We ran r2SCAN+rVV10 on a gain peak (mostly the rock of CH3 bonded to C) in the infrared difference spectrum (after less before, reacting groups only, field normal to the surface, 20 cm-1 line width) of the step ZnEt2 → ZnEt* + Et* on p(2×2)-O on Ru(0001) at a quarter monolayer in hcp hollows (cell area 1.0 nm²) (remark: not checked against measurements; the product may have lower forms) and found that its IR intensity gain per cell, expressed as a single line of equal peak height is 27 km/mol.

We ran r2SCAN+rVV10 on a gain peak (mostly the O-H stretch of hydrogen-bonded OH bonded to Si) in the infrared difference spectrum (after less before, reacting groups only, field normal to the surface, 20 cm-1 line width) of the step O-H* + Ir(EtCp)(cod) → O-Ir(cod)* + EtCpH (cod = 1,5-cyclooctadiene) on α-cristobalite SiO2(101) with a single-silanol density of 4.9 nm⁻² (cell area 1.6 nm²) (remark: not checked against measurements; the product may have lower forms) and found that its IR intensity gain per cell, expressed as a single line of equal peak height is 27 km/mol.

When a gain peak (mostly the symmetric C-H stretch of CH3 bonded to N) in the infrared difference spectrum (after less before, reacting groups only, field normal to the surface, 20 cm-1 line width) of the step SiMe3(NMe2) → SiMe3* + NMe2* on unpassivated Ge(100) reconstructed into asymmetric dimers with p(2×2) periodicity (cell area 1.3 nm²) is calculated with r2SCAN+rVV10 (remark: not checked against measurements; the product may have lower forms), the IR intensity gain per cell, expressed as a single line of equal peak height is 8.6 km/mol.

When a gain peak (mostly the O-H stretch of hydrogen-bonded OH bonded to two Hf; the lower in wavenumber of 2 such) in the infrared difference spectrum (after less before, reacting groups only, field normal to the surface, 20 cm-1 line width) of the step O-HfCl3* + H2O → O-HfCl2(OH)* + HCl (earlier: HfCl4 binds at O-H and loses Cl as HCl) on amorphous HfO2 with a surface OH density of 6.7 nm⁻² (cell area 1.2 nm²) is calculated with r2SCAN+rVV10 (remark: not checked against measurements; one small patch, and a learned potential made the glass; the product may have lower forms), the IR intensity gain per cell, expressed as a single line of equal peak height is 290 km/mol.